Computed values

Compound	System	Method	Remark	X-ray absorption onset E_onset at the O K edge (0.25 Mb criterion) [eV]	Center of gravity of the O K-edge absorption from 528 to 548 eV [eV]	Photon energy of the 1st of 4 absorption maxima at the oxygen K edge [eV]	Absorption peak position E_peak at the O K edge (peak 2 of 4) [eV]	O K-edge absorption peak energy (3rd of 4 peaks) [eV]	E_peak (O K-edge XAS, peak 4 of 4) [eV]
a-InGaZnO4 cooled at a rate of 270 × 10¹² K/s	O atom (neighbours Ga at 1.84 Å (which has 4 O), In at 2.07 Å (5 O), In at 2.17 Å (5 O)), quenched sample no. 1, free of defects, convolved with a 1 eV broadening function, energies calibrated on the observed peak of ZnO	LAK with a full core hole on r2SCAN geometries	such values missed their lab check; a learned potential made the glass	531.65	538.47	533.3	535.7	540.6	544.1